Simulation summary

PBEsol run on CoCu3In6 [P3m1] (remark: without LO-TO splitting) finished: highest-frequency Γ mode without LO–TO splitting = 223 cm^-1
PBEsol run on Sc3Ru2Co [P4/mmm] finished: lowest Γ-point phonon frequency excluding acoustic modes (imaginary reported as negative) = 90.59 cm^-1